α-cristobalite SiO2(101) with 4.9 Q³ silanols per nm², ordered monolayer of the silanetriol C7H10O3Si (O-H* + R-Si(OH)3 → O-Si(OH)2R* + H2O, R = benzyl) | BEEF-vdW on rev-vdW-DF2 geometries (remark: not checked against measurements; the silanes aren't cross-linked; a small difference, which magnifies errors) | reaction energy ΔE_r per molecule inserted into the monolayer (from 2.45 to 4.90 molecules/nm², negative if downhill): 0.0 eV